Pt₆Ni₅P [Immm], (010) surface, 10.4 Å film / DFT-HSE06 / WF 5.14 eV
CoNbGe2 [P4/nmm], (101) surface, 13.5 Å film / DFT-r2SCAN / WF 4.80 eV
HfTa₄Si₃ [I4/mcm], (100) surface, 10.0 Å film / DFT-r2SCAN / WF 4.57 eV
Ba₂IrNiZn₆ [R3̄m], (112̄0) surface, 13.2 Å film / optB88-vdW / WF 2.51 eV
TaZn3 [P63/mmc], (0001) surface, 20.0 Å film / optB86b-vdW / WF 4.42 eV
NiAl₅ [P3̄m1], (101̄0) surface, 7.3 Å film / DFT-PBEsol / WF 4.27 eV
ordered InP₀.₆As₀.₄ [R3̄m], (112̄0) surface, 3.9 Å film / DFT-PBEsol / WF 4.67 eV
HfRuPdGa [I4̄m2], (100) surface, 6.3 Å film / DFT-r2SCAN / WF 4.23 eV